DFT (r2SCAN) run on VFeNiAl in F-43m finished: average Bader charge of V = 1.00 e, average Bader charge of Fe = -1.38 e, average Bader charge of Ni = -1.40 e, average Bader charge of Al = 1.78 e
DFT (r2SCAN) run on LaMg14Al in P-6m2 finished: average Bader charge of La = -1.87 e, average Bader charge of Mg = 0.34 e, average Bader charge of Al = -2.89 e
DFT (r2SCAN) run on Os2GdCP in Cmcm finished: average Bader charge of Gd = 1.71 e, average Bader charge of Os = -0.04 e, average Bader charge of C = -1.18 e, average Bader charge of P = -0.45 e
r2SCAN+rVV10 run on hexagonal BaBr2 in P-62m finished: average Bader charge of Ba = 1.57 e, average Bader charge of Br = -0.79 e
DFT (r2SCAN) run on AgNdAs2 in Pnma finished: average Bader charge of Nd = 1.65 e, average Bader charge of Ag = 0.01 e, average Bader charge of As = -0.83 e
DFT (r2SCAN) run on Mg6Cu16Si7-type Ni16Nb6Ge7 finished: average Bader charge of Nb = 1.16 e, average Bader charge of Ni = -0.38 e, average Bader charge of Ge = -0.12 e
r2SCAN+U run on Cs2FeC2O6 in C2/m finished: average Bader charge of Cs = 0.87 e, average Bader charge of Fe = 1.59 e, average Bader charge of C = 2.33 e, average Bader charge of O = -1.33 e
DFT (r2SCAN) run on PdNiHf2 in C2/m finished: average Bader charge of Hf = 1.57 e, average Bader charge of Ni = -1.58 e, average Bader charge of Pd = -1.56 e
r2SCAN+rVV10 run on La4BiTe3 in I4/mmm finished: average Bader charge of La = 1.51 e, average Bader charge of Bi = -1.65 e, average Bader charge of Te = -1.47 e
DFT (r2SCAN) run on Mo2NdSbO9 in C2/c finished: average Bader charge of Nd = 2.37 e, average Bader charge of Mo = 2.75 e, average Bader charge of Sb = 2.02 e, average Bader charge of O = -1.10 e
DFT (r2SCAN) run on Al2Mo5V in P-4m2 finished: average Bader charge of V = 0.70 e, average Bader charge of Mo = -0.52 e, average Bader charge of Al = 0.96 e
DFT (r2SCAN) run on ZnNiSc3 in Cmcm finished: average Bader charge of Sc = 1.19 e, average Bader charge of Ni = -1.87 e, average Bader charge of Zn = -1.53 e
DFT (r2SCAN) run on Ti5Nb3 in Pmm2 finished: average Bader charge of Ti = 0.45 e, average Bader charge of Nb = -0.76 e
DFT (r2SCAN) run on ordered Cs0.5Na0.5AcO2 in Cmcm finished: average Bader charge of Cs = 0.79 e, average Bader charge of Na = 0.83 e, average Bader charge of Ac = 2.17 e, average Bader charge of O = -1.49 e
DFT (r2SCAN) run on YPd2Zn in P63/mmc finished: average Bader charge of Y = 1.77 e, average Bader charge of Pd = -0.98 e, average Bader charge of Zn = 0.18 e
DFT (r2SCAN) run on Rb2Si3B2O10 in Fdd2 finished: average Bader charge of Rb = 0.90 e, average Bader charge of Si = 3.33 e, average Bader charge of B = 2.45 e, average Bader charge of O = -1.67 e
DFT (r2SCAN) run on Sn2Al3AuY3 in P-62m finished: average Bader charge of Y = 1.57 e, average Bader charge of Au = -2.89 e, average Bader charge of Al = 0.68 e, average Bader charge of Sn = -1.94 e
DFT (r2SCAN) run on ZnIr4Nb5 in P4/mmm finished: average Bader charge of Nb = 1.10 e, average Bader charge of Ir = -1.23 e, average Bader charge of Zn = -0.60 e
DFT (r2SCAN) run on InZn5La6 in Cmmm finished: average Bader charge of La = 1.12 e, average Bader charge of Zn = -1.09 e, average Bader charge of In = -1.26 e
DFT (r2SCAN) run on ordered Ba0.8Sr0.2HfO3 in R-3m finished: average Bader charge of Ba = 1.57 e, average Bader charge of Sr = 1.65 e, average Bader charge of Hf = 2.68 e, average Bader charge of O = -1.42 e
DFT (r2SCAN) run on Sn4Zn3RhBa2 in P-4m2 finished: average Bader charge of Ba = 1.25 e, average Bader charge of Rh = -0.84 e, average Bader charge of Zn = -0.13 e, average Bader charge of Sn = -0.32 e
DFT (r2SCAN) run on CoZnON in P4/nmm finished: average Bader charge of Zn = 1.12 e, average Bader charge of Co = 1.51 e, average Bader charge of O = -1.17 e, average Bader charge of N = -1.47 e
DFT (r2SCAN) run on V2TaTi2B6 in Cmmm finished: average Bader charge of Ti = 1.39 e, average Bader charge of Ta = 1.57 e, average Bader charge of V = 0.98 e, average Bader charge of B = -1.05 e
DFT (r2SCAN) run on CrNb2B2 in P4/mbm finished: average Bader charge of Nb = 1.19 e, average Bader charge of Cr = 0.25 e, average Bader charge of B = -1.31 e